Computed values

trititanium aluminide (P6₃/mmc), +1.2% shear strain between [0001] and [1-100] by PET-MAD-S 1.6 (machine-learned potential) → lowest ω_opt(Γ) (< 0 if imaginary) 138.5 cm^-1
NaYAsBr (R3m), at 6 GPa by LDA → lowest ω_opt(Γ) (< 0 if imaginary) 107.2 cm^-1
inverse perovskite Ca₃SnO, +0.75% biaxial strain in the (001) plane by optB86b-vdW → lowest ω_opt(Γ) (< 0 if imaginary) 112.2 cm^-1
B₃P₂As (I-4m2), -0.5% uniaxial strain along [100] by GFN1-xTB (tight binding) → lowest ω_opt(Γ) (< 0 if imaginary) 190.7 cm^-1
SiSn (C2/c), -1% biaxial strain in the (001) plane by GFN1-xTB (tight binding) → lowest ω_opt(Γ) (< 0 if imaginary) 13.80 cm^-1
In₂AsP (P-4m2), +2.4% biaxial strain in the (001) plane, other dimensions held by r²SCAN → lowest ω_opt(Γ) (< 0 if imaginary) 64.80 cm^-1
TiIrO₄ (Cmmm) by PBEsol → lowest ω_opt(Γ) (< 0 if imaginary) -97.05 cm^-1
Ag₂Au₂OSe (Amm2) by SevenNet-0 (machine-learned potential) → lowest ω_opt(Γ) (< 0 if imaginary) 28.11 cm^-1
Hg₂Mg₃S₄Se (R3m) by PET-MAD-S 1.6 (machine-learned potential) → lowest ω_opt(Γ) (< 0 if imaginary) 20.10 cm^-1
TaNb₂C₃ (Immm), -2% biaxial strain in the (001) plane by LDA → lowest ω_opt(Γ) (< 0 if imaginary) 145.5 cm^-1
ZrO2 (P42/nmc), at 7.5 GPa by rigid-ion Morse (force field) (remark: doubtful: this method may have relaxed the cell to another structure than the given one) → lowest ω_opt(Γ) (< 0 if imaginary) 467.4 cm^-1
KNaAl₂Te₄ (I422) by PET-OMAD-S (machine-learned potential) → lowest ω_opt(Γ) (< 0 if imaginary) 50.89 cm^-1
Ga₂AlBi₃ (P-3m1) by PET-OMAD-S (machine-learned potential) → lowest ω_opt(Γ) (< 0 if imaginary) 21.67 cm^-1
InBN2 (P3m1) by SevenNet-0 (machine-learned potential) → lowest ω_opt(Γ) (< 0 if imaginary) -88.39 cm^-1
Mg4CdZnO6 (P-3m1) by SevenNet-0 (machine-learned potential) → lowest ω_opt(Γ) (< 0 if imaginary) 68.64 cm^-1
CdZnO₂ (R3m), +1% biaxial strain in the (11-20) plane by PBE+D4 → lowest ω_opt(Γ) (< 0 if imaginary) 56.98 cm^-1